Relaxed structures from a DFT study of Ti on Si's site at the Si core of the 90° Shockley partial in SiC (F-43m)

They can include metastable forms and reference structures, such as a clean host or a free molecule. Learned potentials proposed many of the starting structures, and made any amorphous part.

The defect in the dipole's cell (C288Si287Ti), relaxed in r2SCAN:
576
Lattice="15.0888 -15.1411 0.0158 16.9147 15.1411 -0.0209 0 0 12.3218" pbc="T T T"
C 12.054 -10.414 0.01
Si 13.837 -9.778 0.009
C 8.439 -7.885 0.016
C 13.823 -7.883 0.007
Si 15.608 -7.253 0.006
C 15.645 -5.361 0.007
C 20.928 -5.383 0.006
Si 22.7 -4.788 0.023
Si 6.582 -4.705 0.008
Si 12.086 -4.716 0.007
Si 17.433 -4.733 0.004
C 22.754 -2.902 0.024
C 27.844 -2.916 0.007
C 17.544 -2.844 0.001
Si 2.865 -2.197 0.008
Si 14.044 -2.185 0.008
C 2.611 -0.309 0.03
C 14.315 -0.302 0.003
Si 0.808 0.322 0.003
Si 6.047 0.357 0.013
C 16.288 2.217 -0.002
C 27.268 2.158 0.005
Si 18.087 2.845 -0.006
Si 29.044 2.83 -0.007
Si 12.832 2.907 0.001
C 18.155 4.735 0
C 23.549 4.68 0.028
C 12.868 4.771 0.005
Si 25.351 5.33 0.004
Si 14.632 5.382 0.003
Si 19.95 5.354 0.004
C 9.339 7.241 -0.003
C 14.635 7.258 0.005
C 19.962 7.251 0.002
Si 11.103 7.852 0.019
Si 16.399 7.89 0
Si 21.749 7.883 0.006
C 11.08 9.715 0.047
C 16.359 9.776 -0.005
C 21.717 9.783 -0.006
Si 12.825 10.356 0.005
Si 18.122 10.409 -0.008
C 18.023 12.298 -0.016
Si 14.468 12.908 -0.018
Si 10.939 0.513 0.134
Si 23.546 2.755 0.065
Si 24.524 -2.324 0.17
C 25.057 -0.5 0.605
Si 8.822 0.491 1.15
C 26.591 -0.493 1.316
C 9.227 -2.808 1.433
C 13.052 -12.935 1.546
Si 14.814 -12.295 1.55
C 14.738 -10.406 1.548
C 20.032 -10.371 1.531
Si 16.506 -9.771 1.547
C 11.129 -7.886 1.546
C 16.491 -7.884 1.546
C 21.776 -7.886 1.538
Si 12.93 -7.254 1.548
Si 18.262 -7.251 1.544
C 12.967 -5.352 1.549
C 18.293 -5.369 1.544
C 7.517 -5.331 1.546
Si 20.068 -4.755 1.546
Si 9.322 -4.686 1.503
Si 14.773 -4.725 1.547
C 20.153 -2.87 1.54
Si 16.704 -2.202 1.541
C 22.175 -0.382 1.49
C 16.947 -0.315 1.527
Si 18.769 0.312 1.499
Si 30.172 0.312 1.511
C 3.261 2.228 1.532
C 18.966 2.2 1.529
C 8.456 2.307 1.462
C 13.676 2.253 1.542
Si 20.798 2.803 1.534
Si 4.984 2.9 1.516
Si 10.203 2.95 1.525
Si 15.444 2.868 1.541
C 15.504 4.749 1.543
C 20.845 4.706 1.543
C 26.244 4.666 1.539
C 10.22 4.797 1.538
Si 6.698 5.398 1.508
Si 11.99 5.384 1.545
Si 17.28 5.374 1.541
C 22.656 7.241 1.549
C 17.29 7.263 1.541
Si 13.746 7.875 1.547
Si 19.068 7.891 1.54
C 13.711 9.751 1.549
C 19.034 9.786 1.535
Si 15.459 10.396 1.536
Si 20.811 10.428 1.534
C 15.367 12.281 1.523
Si 17.104 12.931 1.523
C 16.885 14.822 1.518
Si 11.131 -9.803 1.551
Si 23.546 -7.295 1.55
Si 7.53 -7.247 1.558
C 23.542 -5.447 1.559
Si 25.291 -4.838 1.625
C 3.81 -2.816 1.554
C 14.888 -2.832 1.55
Si 21.927 -2.273 1.554
Si 26.964 -2.329 1.555
Si 5.59 -2.15 1.564
Ti 11.23 -2.104 1.553
C 5.33 -0.262 1.609
C 11.833 -0.179 1.596
Si 3.477 0.342 1.562
Si 13.556 0.373 1.561
Si 26.27 2.727 1.552
Si 22.651 5.323 1.567
C 11.988 7.245 1.557
C 25.263 -2.995 1.715
C 24.386 2.107 1.656
Si 23.923 0.232 1.869
C 9.122 -0.308 2.87
Si 8.552 -2.133 3.015
C 29.277 -0.336 3.01
Si 21.345 0.268 3.019
Si 27.401 0.265 2.963
Si 7.584 2.939 3.012
C 7.582 4.795 3.041
C 15.715 -12.926 3.088
Si 17.465 -12.287 3.091
C 12.051 -10.422 3.088
C 17.395 -10.403 3.086
Si 13.834 -9.782 3.087
Si 19.15 -9.762 3.08
C 8.439 -7.888 3.095
C 13.823 -7.887 3.087
C 19.132 -7.89 3.083
Si 15.608 -7.255 3.086
Si 20.896 -7.276 3.08
Si 10.233 -7.231 3.083
C 15.646 -5.364 3.085
C 20.904 -5.419 3.085
C 10.248 -5.302 3.066
Si 22.67 -4.847 3.092
Si 12.08 -4.707 3.086
Si 17.433 -4.734 3.084
Si 6.637 -4.649 3.092
C 22.677 -3.021 3.09
C 27.846 -2.903 3.102
C 17.541 -2.846 3.082
C 6.611 -2.676 3.1
Si 2.858 -2.199 3.089
Si 14.043 -2.18 3.094
Si 19.33 -2.224 3.078
C 2.621 -0.308 3.086
C 14.32 -0.298 3.116
C 19.553 -0.335 3.058
Si 0.821 0.323 3.07
Si 16.122 0.329 3.09
Si 10.891 0.368 3.097
C 16.296 2.217 3.079
C 21.662 2.156 3.097
C 27.244 2.164 3.065
C 5.828 2.344 3.066
C 11.019 2.255 3.066
Si 18.094 2.843 3.075
Si 29.033 2.82 3.06
Si 12.8 2.865 3.076
C 12.849 4.743 3.085
C 18.162 4.737 3.079
C 23.546 4.68 3.129
Si 25.352 5.326 3.087
Si 9.343 5.399 3.074
Si 14.621 5.368 3.082
Si 19.957 5.357 3.083
C 14.628 7.248 3.086
C 9.338 7.252 3.083
C 19.973 7.263 3.08
Si 11.106 7.848 3.102
Si 16.395 7.884 3.081
Si 21.766 7.901 3.084
C 11.089 9.7 3.129
C 16.356 9.771 3.077
C 21.75 9.824 3.076
Si 12.825 10.359 3.094
Si 18.119 10.407 3.074
C 18.019 12.296 3.064
Si 14.463 12.917 3.055
C 12.214 -2.815 3.155
Si 6.019 0.492 3.207
Si 23.535 2.756 3.186
Si 24.358 -2.349 3.267
C 23.847 -0.514 3.732
Si 8.125 0.494 4.239
C 22.308 -0.503 4.405
C 26.734 -0.38 4.548
C 8.445 2.309 4.545
C 13.038 -12.938 4.622
Si 14.808 -12.3 4.627
C 14.735 -10.41 4.628
C 20.031 -10.367 4.629
Si 11.149 -9.781 4.629
Si 16.504 -9.774 4.627
C 11.139 -7.873 4.622
C 16.488 -7.887 4.626
C 21.778 -7.884 4.621
Si 12.935 -7.25 4.626
Si 18.259 -7.256 4.623
Si 23.546 -7.285 4.638
Si 7.541 -7.234 4.636
C 12.971 -5.356 4.625
C 18.288 -5.377 4.625
C 23.544 -5.43 4.645
C 7.544 -5.303 4.631
Si 20.062 -4.768 4.623
Si 9.36 -4.666 4.621
Si 14.776 -4.726 4.625
C 20.139 -2.894 4.622
C 3.795 -2.833 4.626
C 14.899 -2.836 4.63
C 9.394 -2.738 4.613
Si 21.909 -2.33 4.612
Si 26.959 -2.272 4.632
Si 16.708 -2.203 4.625
Si 5.559 -2.149 4.631
C 16.951 -0.317 4.625
Si 3.419 0.335 4.644
Si 13.449 0.345 4.649
Si 18.751 0.316 4.605
Si 30.152 0.31 4.57
C 3.255 2.228 4.62
C 13.641 2.226 4.622
C 18.955 2.206 4.618
Si 15.429 2.85 4.618
Si 20.779 2.819 4.622
Si 26.34 2.807 4.637
Si 4.981 2.905 4.618
Si 10.197 2.907 4.602
C 15.495 4.737 4.622
C 20.841 4.72 4.627
C 26.279 4.711 4.622
C 10.215 4.771 4.611
Si 22.648 5.34 4.649
Si 6.7 5.396 4.592
Si 11.984 5.374 4.627
Si 17.276 5.366 4.619
C 11.986 7.238 4.639
C 17.287 7.256 4.62
C 22.662 7.258 4.63
Si 13.746 7.869 4.627
Si 19.067 7.886 4.62
C 13.714 9.743 4.628
C 19.031 9.779 4.614
Si 15.459 10.397 4.616
Si 20.807 10.42 4.614
C 15.366 12.287 4.602
Si 17.105 12.932 4.602
C 16.887 14.825 4.583
Si 25.3 -4.827 4.684
C 25.278 -2.975 4.74
Si 11.296 -2.148 4.665
C 5.167 -0.283 4.677
C 11.585 -0.263 4.7
C 24.559 2.141 4.741
Si 24.989 0.259 4.954
C 7.831 -0.287 5.955
Si 21.518 0.259 6.049
C 10.27 -5.327 6.15
Si 8.315 -2.142 6.091
C 19.641 -0.339 6.104
C 29.36 -0.339 6.125
Si 27.567 0.264 6.081
C 21.694 2.158 6.138
C 5.876 2.254 6.143
Si 7.591 2.927 6.099
C 7.58 4.785 6.126
Si 9.344 5.388 6.149
C 18.024 12.299 6.146
Si 14.468 12.908 6.143
C 15.709 -12.927 6.169
Si 17.459 -12.286 6.171
C 12.054 -10.414 6.171
C 17.395 -10.398 6.168
Si 13.837 -9.778 6.17
Si 19.149 -9.745 6.162
C 8.442 -7.881 6.177
C 13.824 -7.883 6.169
C 19.137 -7.871 6.163
Si 15.608 -7.253 6.167
Si 20.907 -7.257 6.161
Si 10.24 -7.24 6.164
C 15.645 -5.362 6.167
C 20.928 -5.384 6.167
Si 22.7 -4.788 6.183
Si 6.596 -4.696 6.171
Si 12.089 -4.714 6.164
Si 17.434 -4.734 6.165
C 22.754 -2.902 6.185
C 27.843 -2.916 6.168
C 6.518 -2.805 6.165
C 12.195 -2.821 6.172
C 17.545 -2.845 6.165
Si 2.867 -2.196 6.172
Si 14.038 -2.195 6.166
Si 19.343 -2.222 6.155
C 2.615 -0.308 6.19
C 14.301 -0.311 6.167
Si 0.809 0.322 6.163
Si 16.1 0.325 6.154
Si 6.054 0.359 6.173
C 16.282 2.213 6.16
C 27.269 2.158 6.166
C 11.075 2.35 6.155
Si 18.084 2.844 6.156
Si 23.546 2.757 6.226
Si 29.044 2.831 6.154
Si 12.828 2.902 6.162
C 18.155 4.734 6.162
C 23.55 4.683 6.19
C 12.868 4.767 6.167
Si 25.352 5.332 6.165
Si 14.63 5.38 6.164
Si 19.951 5.355 6.166
C 9.339 7.242 6.159
C 14.635 7.256 6.167
C 19.965 7.253 6.163
Si 11.103 7.853 6.181
Si 16.399 7.889 6.161
Si 21.754 7.888 6.167
C 11.08 9.715 6.208
C 16.359 9.775 6.157
C 21.727 9.789 6.156
Si 12.825 10.356 6.166
Si 18.123 10.409 6.154
Si 24.524 -2.324 6.331
Si 10.921 0.505 6.302
C 25.058 -0.5 6.767
Si 8.818 0.502 7.325
C 26.591 -0.493 7.477
C 9.407 -2.732 7.608
C 8.451 2.316 7.625
C 13.053 -12.935 7.707
Si 14.815 -12.295 7.71
C 14.739 -10.406 7.709
C 20.032 -10.369 7.69
Si 11.132 -9.803 7.712
Si 16.506 -9.771 7.708
C 11.13 -7.885 7.708
C 16.491 -7.884 7.707
C 21.776 -7.885 7.698
Si 12.93 -7.253 7.709
Si 18.262 -7.252 7.705
Si 23.545 -7.294 7.711
Si 7.543 -7.23 7.72
C 12.966 -5.351 7.71
C 18.293 -5.37 7.705
C 23.542 -5.446 7.72
C 7.547 -5.297 7.707
Si 20.068 -4.755 7.707
Si 9.365 -4.661 7.669
Si 14.772 -4.728 7.709
C 20.154 -2.871 7.702
C 3.819 -2.813 7.714
C 14.882 -2.835 7.711
Si 21.928 -2.273 7.715
Si 26.964 -2.329 7.716
Si 16.701 -2.204 7.702
Si 5.605 -2.146 7.727
Si 11.337 -2.148 7.692
C 22.176 -0.382 7.651
C 16.943 -0.317 7.688
Si 3.48 0.343 7.722
Si 13.506 0.331 7.721
Si 18.767 0.311 7.66
Si 30.172 0.313 7.671
C 3.261 2.228 7.693
C 13.651 2.222 7.703
C 18.965 2.2 7.69
Si 26.27 2.728 7.713
Si 20.798 2.805 7.695
Si 4.984 2.902 7.676
Si 10.201 2.948 7.686
Si 15.429 2.852 7.702
C 15.496 4.738 7.704
C 20.848 4.71 7.704
C 26.244 4.667 7.7
C 10.22 4.796 7.699
Si 22.655 5.329 7.728
Si 6.698 5.398 7.667
Si 11.989 5.382 7.706
Si 17.276 5.369 7.702
C 11.987 7.244 7.718
C 17.289 7.26 7.702
C 22.666 7.253 7.71
Si 13.746 7.874 7.708
Si 19.069 7.891 7.701
C 13.711 9.75 7.709
C 19.037 9.787 7.696
Si 15.459 10.396 7.697
Si 20.817 10.431 7.695
C 15.366 12.281 7.684
Si 17.103 12.931 7.683
C 16.885 14.822 7.678
Si 25.29 -4.838 7.786
C 5.337 -0.258 7.769
C 11.761 -0.296 7.752
C 24.386 2.108 7.817
C 25.263 -2.995 7.876
Si 23.923 0.232 8.03
C 9.096 -0.278 9.053
Si 27.402 0.265 9.124
C 15.715 -12.926 9.249
C 12.051 -10.421 9.249
C 17.395 -10.403 9.247
Si 13.835 -9.782 9.248
Si 19.15 -9.762 9.241
C 13.824 -7.887 9.247
C 19.132 -7.89 9.244
Si 15.608 -7.255 9.247
Si 20.896 -7.277 9.241
Si 10.235 -7.23 9.245
C 15.645 -5.364 9.247
C 20.904 -5.419 9.246
C 10.254 -5.302 9.232
Si 12.079 -4.703 9.25
Si 17.433 -4.735 9.245
C 17.54 -2.848 9.242
Si 2.857 -2.199 9.246
Si 19.33 -2.224 9.238
Si 8.598 -2.105 9.181
C 2.621 -0.307 9.245
C 19.553 -0.336 9.217
C 29.277 -0.335 9.171
Si 0.821 0.323 9.229
Si 16.112 0.325 9.247
Si 21.346 0.268 9.179
C 11.017 2.24 9.221
C 16.289 2.213 9.239
C 27.244 2.164 9.225
C 5.823 2.349 9.228
Si 18.091 2.842 9.234
Si 29.033 2.82 9.221
Si 7.579 2.944 9.174
Si 12.792 2.857 9.238
C 12.847 4.737 9.245
C 18.16 4.736 9.239
C 7.581 4.798 9.203
Si 25.353 5.329 9.247
Si 9.342 5.4 9.234
Si 14.619 5.364 9.243
Si 19.957 5.358 9.243
C 14.627 7.245 9.246
C 9.337 7.253 9.243
C 19.975 7.264 9.241
Si 16.394 7.883 9.241
Si 21.769 7.905 9.246
C 16.355 9.77 9.237
C 21.758 9.829 9.236
Si 18.119 10.406 9.233
C 18.018 12.296 9.223
Si 14.462 12.917 9.216
Si 17.465 -12.287 9.252
C 8.441 -7.883 9.257
Si 22.67 -4.847 9.253
Si 6.648 -4.637 9.254
C 22.678 -3.021 9.251
C 27.846 -2.903 9.263
C 12.163 -2.803 9.256
C 6.638 -2.67 9.25
Si 14.028 -2.188 9.255
C 14.304 -0.305 9.273
Si 10.869 0.35 9.253
C 21.662 2.157 9.257
Si 23.535 2.758 9.346
C 23.547 4.682 9.289
Si 11.106 7.848 9.263
C 11.089 9.7 9.29
Si 12.824 10.359 9.255
Si 24.358 -2.348 9.428
Si 6.013 0.498 9.373
C 23.847 -0.514 9.892
Si 8.105 0.505 10.41
C 22.308 -0.503 10.566
C 26.734 -0.38 10.709
Si 30.152 0.31 10.73
C 8.44 2.316 10.71
C 16.887 14.825 10.743
C 13.038 -12.938 10.783
Si 14.808 -12.3 10.788
C 14.735 -10.409 10.789
C 20.03 -10.366 10.791
Si 11.149 -9.781 10.79
Si 16.504 -9.774 10.788
C 11.139 -7.874 10.784
C 16.488 -7.887 10.788
C 21.778 -7.883 10.782
Si 18.259 -7.256 10.784
Si 23.546 -7.284 10.799
Si 7.541 -7.233 10.798
Si 12.934 -7.249 10.786
C 12.97 -5.354 10.784
C 18.288 -5.377 10.786
C 23.544 -5.43 10.806
C 7.543 -5.302 10.794
Si 20.062 -4.768 10.784
Si 25.3 -4.827 10.845
Si 9.36 -4.663 10.785
Si 14.774 -4.725 10.788
C 20.139 -2.894 10.782
C 3.79 -2.834 10.778
C 14.894 -2.835 10.787
C 9.391 -2.735 10.782
Si 21.909 -2.33 10.773
Si 26.959 -2.272 10.793
Si 16.706 -2.202 10.782
Si 5.553 -2.15 10.78
Si 11.292 -2.149 10.81
C 5.158 -0.284 10.839
C 16.95 -0.317 10.78
Si 3.415 0.335 10.805
Si 13.449 0.344 10.809
Si 18.75 0.315 10.763
C 3.253 2.228 10.782
C 13.641 2.226 10.782
C 18.954 2.206 10.777
Si 15.428 2.85 10.779
Si 20.779 2.819 10.782
Si 26.34 2.807 10.798
Si 4.979 2.907 10.78
Si 10.194 2.905 10.757
C 15.494 4.737 10.782
C 20.841 4.72 10.788
C 26.279 4.711 10.782
C 10.215 4.77 10.769
Si 22.648 5.34 10.81
Si 6.699 5.397 10.755
Si 11.983 5.373 10.786
Si 17.275 5.366 10.78
C 11.985 7.237 10.799
C 17.287 7.256 10.78
C 22.662 7.258 10.791
Si 13.746 7.869 10.788
Si 19.066 7.885 10.78
C 13.713 9.743 10.788
C 19.029 9.779 10.773
Si 15.459 10.397 10.776
Si 20.806 10.42 10.772
C 15.365 12.287 10.762
Si 17.105 12.932 10.761
C 25.278 -2.975 10.901
C 11.589 -0.264 10.852
C 24.559 2.141 10.902
Si 24.99 0.259 11.115
C 7.819 -0.293 12.119
Si 8.263 -2.162 12.248
Si 21.518 0.259 12.21
Si 27.567 0.264 12.242
C 15.708 -12.927 12.331
Si 17.458 -12.286 12.332
C 17.395 -10.398 12.329
Si 19.148 -9.745 12.324
C 19.137 -7.871 12.325
Si 20.907 -7.257 12.323
Si 10.238 -7.242 12.325
C 10.264 -5.33 12.313
C 6.48 -2.814 12.311
C 12.228 -2.83 12.288
Si 19.341 -2.221 12.314
C 19.641 -0.338 12.264
C 29.36 -0.339 12.286
Si 16.109 0.328 12.311
C 21.693 2.157 12.299
C 5.875 2.253 12.304
C 11.073 2.359 12.311
Si 7.59 2.928 12.262
C 7.58 4.785 12.289
Si 9.344 5.387 12.308
